First-principles data

* TlMo2O2Cl7 (P-1), Sb substituting for Mo (5-fold site), 1 in 8: DD-RSH-CAM (remark: doubtful) calculated widest gap in the density of states around EF 3.824 eV
* chalcopyrite magnesium germanium arsenide, Mg-site Mo, substituted fraction x = 1/8: PBEsol calculated widest gap in the density of states around EF 0.256 eV, calculated energy of the lowest unoccupied state relative to the highest occupied state 0.058 eV